rSCAN predicts that Hf3MoN2 in C2 has a density of states within about 0.4 eV of the Fermi level of 0.483 states/eV per atom. RPBE gives rock-salt TaC in Fm-3m (remark: doubtful) a density of states within about 0.4 eV of the Fermi level of 0.300 states/eV per atom. PBEsol gives the point defect Au(Ni) (next to 3 Al and 9 Ni) in Ni3Al4 in R-3m (Au doping level: 16.7%) a density of states within about 0.4 eV of the Fermi level of 0.515 states/eV per atom. r²SCAN gives LaTi3Si4 in Pm a density of states within about 0.4 eV of the Fermi level of 0.543 states/eV per atom. PBE predicts that the point defect H(i)^{×} in In2AlP2Sb in I4mm (30-atom host supercell) has a density of states within about 0.4 eV of the Fermi level of 0.250 states/eV per atom. PBEsol predicts that a 2D slab of TiW3Te6S2 has a density of states within about 0.4 eV of the Fermi level of 0.477 states/eV per atom and an energy of mixing from W2Te3S and Ti2Te3S as such sheets of 31.01 meV/atom. r²SCAN+rVV10 predicts that the point defect Mo(Ta)^{×} in TaMoS3Se in P3m1 (24-atom host supercell) has a density of states within about 0.4 eV of the Fermi level of 0.279 states/eV per atom. r²SCAN predicts that the point defect Fe(Co) (site 1 of 4) in RuCo in P3m1 (Fe doping level: 25%) has a density of states within about 0.4 eV of the Fermi level of 1.073 states/eV per atom, a spin polarisation near the Fermi level of -15.29 %, a net spin moment of the cell of 7.301 μB and a largest spin moment on one atom of 2.801 μB.